DFT (PBEsol) predicts that randomly distributed Ag_Al substitutional defects in Cu-Al compound CuAl2 (space group I4/mcm, tetragonal) (defect-to-lattice-site ratio 2.9:100, corresponding to 4% of the aluminum positions) has a volumetric mass density of 4.75 g/cm3 and a volume dilatation referred to a perfect lattice of as many sites (uncertain by no less than 0.5 percentage points) of 0.1 %.